GeSi3 (#160), +2.4% isotropic strain within the (0001) plane
functional: PBEsol
atomic volume: 22 A^3/atom

half-Heusler TiCoSb (#216), at 6 gigapascals
functional: PBEsol
atomic volume: 16 A^3/atom